Calculated properties

Compound  Symmetry  System  Method  Remark  Result
monoclinic YWN₃ (yttrium tungsten nitride)  P2₁/m  electrons  HSE06 + spin-orbit coupling  -  Seebeck coefficient at 600 K and a carrier concentration of 1e+18 cm⁻³ -531 μV/K; Seebeck coefficient at 600 K and a carrier concentration of 1e+19 cm⁻³ -335 μV/K; Seebeck coefficient at 600 K and a carrier concentration of 1e+20 cm⁻³ -154 μV/K; Seebeck coefficient at 600 K and a carrier concentration of 1e+21 cm⁻³ -40 μV/K
tetragonal Ba₂InO₃Cl  P4/nmm  electrons  HSE06 + spin-orbit coupling  -  Seebeck coefficient at 600 K and a carrier concentration of 1e+18 cm⁻³ -466 μV/K; Seebeck coefficient at 600 K and a carrier concentration of 1e+19 cm⁻³ -272 μV/K; Seebeck coefficient at 600 K and a carrier concentration of 1e+20 cm⁻³ -113 μV/K
rhombohedral ZrP₂Se₆  R3  holes  r2SCAN + spin-orbit coupling  -  Seebeck coefficient at 600 K and a carrier concentration of 1e+18 cm⁻³ 726 μV/K; Seebeck coefficient at 600 K and a carrier concentration of 1e+19 cm⁻³ 528 μV/K; Seebeck coefficient at 600 K and a carrier concentration of 1e+20 cm⁻³ 330 μV/K; Seebeck coefficient at 600 K and a carrier concentration of 1e+21 cm⁻³ 135 μV/K
monoclinic Ca₅(BO₃)₃F  Cm  holes  HSE06 + spin-orbit coupling  -  Seebeck coefficient at 600 K and a carrier concentration of 1e+18 cm⁻³ 760 μV/K; Seebeck coefficient at 600 K and a carrier concentration of 1e+19 cm⁻³ 562 μV/K; Seebeck coefficient at 600 K and a carrier concentration of 1e+20 cm⁻³ 364 μV/K; Seebeck coefficient at 600 K and a carrier concentration of 1e+21 cm⁻³ 164 μV/K
orthorhombic Na₂PtO₂ (sodium platinum oxide)  Immm  electrons  r2SCAN + spin-orbit coupling  -  Seebeck coefficient at 600 K and a carrier concentration of 1e+18 cm⁻³ -733 μV/K; Seebeck coefficient at 600 K and a carrier concentration of 1e+19 cm⁻³ -535 μV/K; Seebeck coefficient at 600 K and a carrier concentration of 1e+20 cm⁻³ -340 μV/K; Seebeck coefficient at 600 K and a carrier concentration of 1e+21 cm⁻³ -164 μV/K
tetragonal PrBi₂O₄Br  P4/mmm  electrons  r2SCAN + spin-orbit coupling  -  Seebeck coefficient at 600 K and a carrier concentration of 1e+18 cm⁻³ -442 μV/K; Seebeck coefficient at 600 K and a carrier concentration of 1e+19 cm⁻³ -250 μV/K; Seebeck coefficient at 600 K and a carrier concentration of 1e+20 cm⁻³ -93 μV/K
monoclinic Bi₄GeS₇  Cm  holes  r2SCAN + spin-orbit coupling  The undoped crystal's own electrons and holes change the coefficient by 10 μV/K or more up to 10¹⁹ per cm³ at 600 K and up to 10²⁰ at 900 K, and the second set's often at heavier doping and lower temperature too. Those values, of which some even have their sign reversed, hang on the gap, and on giving electrons and holes the same relaxation time. r2SCAN usually makes a gap too narrow. HSE06 gives these bands a gap of 0.56 eV  Seebeck coefficient at 600 K and a carrier concentration of 1e+18 cm⁻³ -108 μV/K; Seebeck coefficient at 600 K and a carrier concentration of 1e+19 cm⁻³ 313 μV/K; Seebeck coefficient at 600 K and a carrier concentration of 1e+20 cm⁻³ 285 μV/K; Seebeck coefficient at 600 K and a carrier concentration of 1e+21 cm⁻³ 100 μV/K
hexagonal ScAlCO  P6₃mc  electrons  r2SCAN + spin-orbit coupling  -  Seebeck coefficient at 600 K and a carrier concentration of 1e+18 cm⁻³ -684 μV/K; Seebeck coefficient at 600 K and a carrier concentration of 1e+19 cm⁻³ -487 μV/K; Seebeck coefficient at 600 K and a carrier concentration of 1e+20 cm⁻³ -292 μV/K; Seebeck coefficient at 600 K and a carrier concentration of 1e+21 cm⁻³ -127 μV/K